Simulation summary

r2SCAN predicts that Pd segregant at the Ti-terminated Mo(110)/TiN(111) coincidence interface (solute at its lowest-energy site, one per 0.98 nm², with TiN strained 0.2% and -2.7% to fit a 14:13 surface-cell match at 0.8° rotation) (remark: an idealized interface, with no sites tried inside the TiN) has a minimum Pd-Ti distance from the solute of 2.65 Å, a minimum Pd-Mo distance from the solute of 2.74 Å, a minimum Pd-N distance from the solute of 3.46 Å, a Bader charge of solute Pd of -1.14 e, a Hirshfeld magnetic moment of the palladium solute of 0.00 μ_B and a Voronoi polyhedral volume of the Pd solute atom of 16.6 Å3.